Calculated properties

wurtzite LiBr was studied in the RPA on a second structure type (on r2SCAN's orbitals), where its relative energy of the zinc-blende form by the RPA equals 7 meV per atom and its absolute RPA energy difference from the zinc-blende form equals 7 meV per atom.

Within the RPA on a second structure type (on r2SCAN's orbitals), rock-salt MgSe (space group Fm-3m) (type: zinc blende) is found to have a relative energy of the zinc-blende form by the RPA of 11 meV per atom and an absolute RPA energy difference from the zinc-blende form of 11 meV per atom.